Simulation summary

Compound & Symmetry & Case & Method & Remark & Result \\
\hline
Ag₂Se (disilver selenide) & Pnma & - & r²SCAN & - & mean on site force constant (Ag) 47 N/m; mean on site force constant (Se) 67 N/m \\
CuAlGeTe4 & I-4 & at 600 K & r²SCAN+rVV10 & - & median free path (heat carriers) 39 nm; median speed (heat carriers) 1.8 km/s; median lifetime (heat carriers) 20 ps \\
Gd₂Ge₂O₇ (gadolinium digermanate) & P1 & - & r²SCAN and HSE06 & signs depend on the cell's orientation & piezoelectric stress coefficient (e21) -0.02 C/m²; piezoelectric stress coefficient (e22) -0.14 C/m²; piezoelectric stress coefficient (e23) 0.44 C/m²; piezoelectric stress coefficient (e24) -0.03 C/m²; piezoelectric stress coefficient (e25) -0.01 C/m²; piezoelectric stress coefficient (e26) 0.24 C/m² \\
indium aluminum antimonide (In₂AlSb₃) & I4̄m2 & positive charge carriers (holes) & HSE06 with spin–orbit coupling & - & highest power factor over relaxation time (300 K) 4.6 ×10¹⁰ W/(m K² s); highest power factor over relaxation time (600 K) 14 ×10¹⁰ W/(m K² s); highest power factor over relaxation time (900 K) 28 ×10¹⁰ W/(m K² s) \\